Computed values

[DD-PBE0 on HSE06 geometries] 2H-AlN, vanadium dopant on an Al site, charge +1, spin 1/2, about Cs symmetry, nucleus: N with 1 V at 1.91 Å and 3 Al at 1.92 to 1.93 Å, 1.91 Å from the atom with the most spin, mean of 3 alike (remark: sensitive to the k-mesh): isotropic hyperfine parameter A_iso of ¹⁴N = -3.73 MHz, ¹⁴N dipolar HFCC A_dip (A∥ = A_iso + 2A_dip) = 1.58 MHz, ¹⁴N nuclear quadrupole coupling constant = -0.44 MHz, atomic spin population (Voronoi partitioning) = 0.004 electrons